Computed values

Within r2SCAN+rVV10, α-PbO2-type ZnF2 is found to have a magnetic moment of 0.00 μB per atom.
ZrAsF (Pc) was studied in r2SCAN+rVV10, where its formation energy equals -2.34 eV per atom.
Within r2SCAN, orthorhombic Ba3FeWN5 (Pmma, No. 51) is found to have a largest atomic moment of 1.96 μB, a magnetisation of 0.00 T and a lead of parallel spins over the best other order of -61 meV per magnetic atom.
tetragonal AuInTe2 (I-42d, No. 122) was studied in r2SCAN+rVV10, where its bulk modulus equals 52 GPa.
Within r2SCAN+U, orthorhombic Ca3ZnCoO6 (Cmcm, No. 63) is found to have a volume of 12.1 Å³ per atom.
Within r2SCAN+U+rVV10, monoclinic Sn3O4 (P21/c, No. 14) is found to have a density of 6.18 g/cm³.
GdIn3O6 (P21/c) was studied in r2SCAN, where its density equals 7.52 g/cm³, its energy above competing phases equals 34 meV/atom and its cohesive energy equals 5.11 eV/atom.
Within r2SCAN, orthorhombic V3MnNi8 (Fmmm, No. 69) is found to have a bulk modulus of 211 GPa.
Within r2SCAN, γ2-Mn5Al8 (R3m) is found to have a shear modulus of 62 GPa and a Young's modulus of 150 GPa.
tetragonal AgCuPdO2 (I4/mmm, No. 139) was studied in r2SCAN, where its density equals 8.32 g/cm³, its energy above competing phases equals 251 meV/atom, its cohesive energy equals 3.63 eV/atom and its states at Fermi level equals 0.48 per eV per atom.
Within r2SCAN, the (10-10) facet of hexagonal Be7B2C3 (P63mc, No. 186) is found to have a work function of 2.76 eV.
Within r2SCAN+U, orthorhombic WMoO4 (Cmmm, No. 65) is found to have a net moment per magnetic atom with spins free to turn of 2.00 μB.
Within r2SCAN+U, monoclinic SrCrF6 (C2/m, No. 12) is found to have a formation energy of -3.31 eV per atom.
hexagonal Fe3Ga2Ge (P6/mmm, No. 191) was studied in r2SCAN (remark: the magnetic order is undecided), where its largest atomic moment equals 2.16 μB, its magnetisation equals 0.77 T, its size of the spin polarisation at Fermi level equals 6 % and its lead of parallel spins over the best other order equals 0.0 meV per magnetic atom.
Within r2SCAN+DMFT at 600 K with J = 0 eV and a fixed double counting, orthorhombic Ba2Ti3Sb4 (Ibam, No. 72) (j: 0.0, double counting: fixed, bands: r2scan, kelvin: 600) is found to have a magnetic ions' share of the states at the poorer edge of the gap by DMFT, taken as 0 if there is no gap or a wide band sets it of 0.00 %.
Within r2SCAN, tetragonal ThFe6Ni6 (P4/nmm, No. 129) is found to have a largest atomic moment of 2.92 μB, a magnetisation of 1.39 T, a size of the spin polarisation at Fermi level of 50 % and a lead of parallel spins over the best other order of 77 meV per magnetic atom.
Within r2SCAN+rVV10, triclinic Sb2SiSe7 (P1, No. 1) is found to have a formation energy of -0.27 eV per atom.
monoclinic RbLiO2 (C2/m, No. 12) was studied in AFQMC on cohesion (against r2SCAN), where its correction by AFQMC to the cohesive energy equals 0.01 eV per atom.
Within r2SCAN+rVV10, monoclinic Sc2Ge2Te5 (C2/m, No. 12) is found to have a volume of 28.8 Å³ per atom.
NbWO4 (P-1) was studied in r2SCAN, where its bulk modulus equals 270 GPa.
Within r2SCAN, Zr18Nb5Mo3Co2 (P-6m2) is found to have a bulk modulus of 124 GPa.
Mn2GeSe5 (P-1) was studied in HSE06+D3 (remark: the magnetic order is undecided), where its magnetic moment equals 0.00 μB per atom.
Within r2SCAN+U, trigonal La2NiMnO6 (P321, No. 150) is found to have a formation energy of -2.73 eV per atom.
CaHg3As6O18Br2 (P-1) was studied in r2SCAN+rVV10, where its shear modulus equals 34 GPa and its Young's modulus equals 91 GPa.
Within r2SCAN+U, monoclinic Zn2Ni2O5 (C2/m, No. 12) is found to have a formation energy of -1.27 eV per atom.
Within r2SCAN+rVV10, tetragonal Hg2IF (P-421m, No. 113) is found to have a density of 8.00 g/cm³, an energy above competing phases of 59 meV/atom and a cohesive energy of 1.73 eV/atom.
ε-Ni3N was studied in r2SCAN+rVV10, where its volume equals 9.5 Å³ per atom.
Within r2SCAN+U, orthorhombic NiCr2ZrO6 (Pca21, No. 29) is found to have a largest atomic moment of 2.42 μB, a magnetisation of 0.00 T and a lead of parallel spins over the best other order of -27 meV per magnetic atom.
Within r2SCAN, BaNiAlSi2 (R3m) is found to have a magnetic moment of 0.00 μB per atom.
monoclinic Ca2Cu3ZnMn2Se8 (Cm, No. 8) was studied in r2SCAN, where its magnetic moment equals 0.00 μB per atom.
cubic Os2TiGe (Fm-3m, No. 225) was studied in r2SCAN+rVV10, where its bulk modulus equals 286 GPa.
tetragonal K2Cu4NiCoS5 (I-4m2, No. 119) (double counting: fixed, bands: r2scan, kelvin: 600) was studied in r2SCAN+DMFT at 600 K with a fixed double counting, where its magnetic ions' share of the states at the poorer edge of the gap by DMFT, taken as 0 if there is no gap or a wide band sets it equals 0.00 %.